* Ti5W3C2N2 (C2, #5): DFT (r2SCAN) W-site bond length averaged over the 3 nearest neighbours 2.097 Å